{"compound": "Au1 La2 Pt2", "space_group": "P4/mbm, tetragonal", "system": "neutral hydrogen interstitial defect (H_i), 30-atom host supercell", "method": "r2SCAN+SOC", "density of states within about 0.4 eV of the Fermi energy [states/eV per atom]": 0.491}